Computed values

* H⁺ release from C₂H₈O₇P₂ forming C₂H₇O₇P₂⁻ in aqueous medium, ligand, in any protonation state: 1-hydroxyethane-1,1-diphosphonate: ωB97M-V/SMD//B3LYP-D4 with no outer waters and a literature proton hydration energy (remark: this method missed its lab check; the method's mean absolute error on like measurements is 3.0 log units) acidity constant pK_a at 25 °C -3.7, standard Gibbs free energy of reaction at 25 °C -21.0 kJ mol⁻¹
* a single Au adatom on bare NiSi(010), in the setting Pnma, whose b is the shortest axis: RPBE (remark: the same calculation in r2SCAN+rVV10 missed its lab check on barriers; the thin slab distorts; the surface is metastable, as it has a lower form) hopping diffusion barrier E_hop along the lowest-barrier direction 0.108 eV, E_a for hopping along the second-fastest diffusion direction 1.040 eV
* gaseous AlMe2(CH2tBu), name: dimethyl(neopentyl)aluminium: ωB97M-V//ωB97X-D3(BJ) vertical ionisation energy (VIE) 9.13 eV, ionization energy (adiabatic) 8.18 eV
* reaction Ti(CH3CH(CH3)O)4(g) + 2 SiH2Cl2(g) → TiSi2(s) + 4 CH3C(CH3)O(g) + 2 H2(g) + 4 HCl(g): rev-vdW-DF2 (remark: this method missed its lab check, putting depositions too far uphill) reaction energy (electronic) 8.33 eV, Δ_rG at 200 °C, p_i = 1 bar for every gas 2.71 eV, Δ_rG at 300 °C, p_i = 1 bar for every gas 1.71 eV, Δ_rG at 400 °C, p_i = 1 bar for every gas 0.70 eV